First-principles data

## tetragonal AlRu2Mn [I4/mmm, #139], -3% biaxial strain parallel to (001), zero out-of-plane strain
LDA results
theoretical energy band gap: 0.00 eV